Compound  Symmetry  System  Method  Remark  Result
Gd₃GaO  Pm-3m, cubic  -  GGA-PBEsol  -  net moment 4.2 μB per atom
La2AuZnSi2  P-6m2  -  optB88-vdW  -  density of states within about 0.4 eV of the Fermi level 0.685 states/eV per atom
AuZn2  Fm-3m  -  LDA  -  density of states within about 0.4 eV of the Fermi level 0.354 states/eV per atom
Cr4AlGa  P4/mmm  1 + 1 superlattice  r²SCAN  doubtful  energy of formation -0.1 eV per atom